ZrTiIr2Bi2 (Pm), 193Ir Mössbauer spectrum | DFT (r2SCAN) | mean isomer shift δ with respect to metallic iridium 0.33 mm/s
La2Ir4GaSi3 (P-4m2), 193Ir Mössbauer spectrum | DFT (r2SCAN) | mean isomer shift δ with respect to metallic iridium 0.60 mm/s
CmIr3P (I4mm), 193Ir Mössbauer spectrum | DFT (r2SCAN) | mean isomer shift δ with respect to metallic iridium 0.29 mm/s
Co4Ir5 (Immm), 193Ir Mössbauer spectroscopy | DFT (r2SCAN) | mean isomer shift δ with respect to metallic iridium 0.62 mm/s